Simulation summary

DD-r2SCAN predicts that P on N's site next to interstitial Ga in wurtzite GaN [P63mc] (net spin 0 μB at charge +3 and 1 μB at charge +2, in a metastable form at charge +3) (remark: one charge is never the lowest (negative U)) has a configuration coordinate displacement ΔQ for the +3/+2 transition of 4.63 amu^½ Å and a maximum atomic displacement between charge states +3 and +2 of 0.35 Å.

DFT-r2SCAN predicts that P_Al at the IrAl(110)/α-quartz SiO₂(0001) coincidence interface with O-terminated SiO₂ (substituting on the most open Al site, one solute atom per 1.27 nm², matched at 10:6 surface cells, rotated by 0°, SiO2 strained by 1.4% and -0.6%) (remark: not checked against measurements; an idealized interface, with no sites tried inside the SiO2; the partner has distorted; the host has moments that may be an artifact) has a segregation energy from substitutional solution in the IrAl bulk (negative when the solute is bound) of -3.05 eV.